{"compound": "trigonal Ca1 La2 Te3", "space_group": "P-3m1, No. 164", "system": "+1.8% shear strain between [0001] and [1-100]", "method": "r2SCAN", "lowest optical phonon at the zone centre (negative if imaginary) [cm⁻¹]": 69.91}
{"compound": "cubic Bi1 Li12 Sb3", "space_group": "Pm-3m, No. 221", "method": "PBEsol", "mean electron effective mass [electron masses]": 0.32}
{"compound": "monoclinic Pb3 S3 Te1 Zn1", "space_group": "Pm, No. 6", "method": "rMS-RPBEl", "calculated band gap [eV]": 1.49}
{"compound": "K2Tl3InBr6", "space_group": "C2", "system": "+1.5% biaxial strain in the (001) plane, other dimensions held", "method": "mTASK", "calculated band gap [eV]": 4.73}
{"compound": "Mg3NbSbO8", "space_group": "R3m", "method": "PBEsol", "mean electron effective mass [electron masses]": 0.37}
{"compound": "tetragonal ordered Sn0.5Ge0.25Si0.25", "space_group": "P-4m2, No. 115", "method": "SOGGA", "elastic constant C44 [GPa]": 42.76, "Poisson's ratio (Hill average)": 0.256, "Vickers hardness (empirical estimate) [GPa]": 5.116, "longitudinal speed of sound in a polycrystal [km/s]": 4.487, "transverse speed of sound in a polycrystal [km/s]": 2.571, "elastic Debye temperature [K]": 282.1}
{"compound": "monoclinic ordered Ba0.25Sr0.25Ca0.5AuAg", "space_group": "C2/m, No. 12", "method": "r2SCAN", "calculated band gap [eV]": 0.00}
{"compound": "tetragonal Cu2 O4 Si1", "space_group": "I-42d, No. 122", "method": "PET-OMat-S (machine-learned potential)", "volume [Å³ per atom]": 11.5}